First-principles data

the reaction Ru(cyclo[C(CH(CH3)2)CHCHC(CH2)CHCH])(chd)* → Ru(chd)* + cyclo[C(CH(CH3)2)CHCHC(CH2)CHCH]* on Ru(0001), chd: 1,3-cyclohexadiene by rev-vdW-DF2 (remark: this method puts whole depositions too far uphill) → reaction energy relative to isolated adsorbed species, without coadsorbate interactions -0.37 eV
vacancy-compensated Bi-doped Pca2₁ Hf0.5Zr0.5O2, Bi on 18.8% of cation sites and vacancies on 4.69% of O sites, stress-free, one quasi-random Hf13Zr13Bi6O61 cell, single domain, axis 1 the long one and 3 along the polarization as counted from fluorite by HSE06 hybrid DFT (remark: not checked against measurements) → piezoelectric tensor element e33 -0.34 C/m², piezoelectric tensor element e31 -0.97 C/m², piezoelectric tensor element e32 -1.55 C/m², piezoelectric tensor element e15 -0.11 C/m², piezoelectric tensor element e24 0.48 C/m²
amorphous Si3N4, surface groups: 4.3 NH2/nm² + 4.3 NH/nm², reaction Mo(CO)6 → MoC6O6(NH2)* (in which the surface's Si-N bond parts, with what it took from the surface in brackets) at a full inhibitor layer of butyltrihydroxysilane (bound by Si(nBu)(OH)3 + NH2* → SiC4H11O3* + NH3; 3.4 per nm²), less one molecule per cell,, 1.16 nm² cell by r²SCAN+rVV10 (remark: one patch of a glass that a learned potential made; the reference layer relaxed to a lower form; the slab has a lower form) → Bader net atomic charge of the reacting Si at the saddle point 3.07 e, Bader net atomic charge of the reacting N at the saddle point -1.34 e, Bader net atomic charge of the reacting C at the saddle point 0.94 e, Bader net atomic charge of the reacting O at the saddle point -1.37 e
the aqueous cleavage of the Si-N bond of Si(NH2)3-NHSiH3 (a cluster model of silicon nitride) by water (helped by ethylenediamine), 3 further explicit waters, etchant at 1 mol/L, associative path by ωB97M-V/SMD//B3LYP-D4 (remark: this method missed its lab check) → relative Gibbs energy of intermediate 3 (adduct, 25 °C, separated reactants = 0) -3.7 kJ/mol, free energy of the H-transfer transition state TS4 relative to the isolated reactants at 25 °C 65.8 kJ/mol, Gibbs free energy of the fourth intermediate (adduct) relative to the separated reactants at 25 °C 53.5 kJ/mol, Gibbs free energy of the fifth intermediate (adduct) relative to the separated reactants at 25 °C 27.5 kJ/mol, relative free energy of TS6 (Si-N scission, 25 °C, isolated reactants = 0) 36.0 kJ/mol, Gibbs free energy change from the separated reactants to the product complex at 25 °C -12.7 kJ/mol
amorphous InGaZnO4 (a-InGaZnO4), O vacancy holding one H (charge 0; as H on metal; the missing O was bonded to 2 In and 1 Zn; nearest metals In at 1.9 Å, In at 2.2 Å, Zn at 2.4 Å, Ga at 3.4 Å and Ga at 3.6 Å) by LAK on r²SCAN geometries (remark: not checked against measurements; a learned potential made the glass; it may ionize in a larger cell; this form is never the stable one in HSE06) → standard deviation of the complete electron paramagnetic resonance line shape from hyperfine coupling to indium, gallium and hydrogen nuclei 549.9 mT, standard deviation of the complete electron paramagnetic resonance line shape from hyperfine coupling to all indium, gallium and hydrogen nuclei but the single largest contributor 134.2 mT, participation ratio P of the spin distribution (~170-atom cell, whole cell = 1) 0.041
rutile SnO2 [P42/mnm], vacancy of Sn, charge -2, spin 1, about Ci symmetry, nucleus: O with 3 Sn at 2.07 to 2.08 Å, 2.63 Å from the atom with the most spin, mean of 2 alike by HSE06 hybrid DFT (remark: this charge is never the stable one) → smallest-magnitude principal value of the ¹⁷O hyperfine tensor -0.40 MHz, ¹⁷O A-tensor eigenvalue of intermediate magnitude -0.70 MHz, oxygen-17 hyperfine interaction tensor eigenvalue farthest from zero -17.0 MHz, core-polarisation term of the isotropic ¹⁷O HFCC 4.42 MHz
single Cu adatom on clean TiN(100) by r²SCAN+rVV10 (remark: the program warned about an electronic state) → closest N separation at the energetically most favourable adsorption site 2.00 Å, perpendicular height over the clean surface's highest atom, in the most favorable site 1.86 Å, Bader charge at the most stable site -0.24 e, adatom local spin magnetic moment, magnitude, by Hirshfeld analysis at the energetically most favourable site 0.00 μB
HfO2(-111) (monoclinic, clean surface), ordered monolayer of the thiol C11H25NS (R-SH → RS* + H*, R = 11-aminoundecyl, H* on a surface anion) by r²SCAN+rVV10 on rev-vdW-DF2 geometries (remark: not checked against measurements; a small difference, which magnifies errors; at one density or more, protons moved, so the layer isn't quite the equation's product) → reaction energy per additional molecule as coverage goes from 2.29 to 4.58 nm⁻² (negative if favourable) -1.9 eV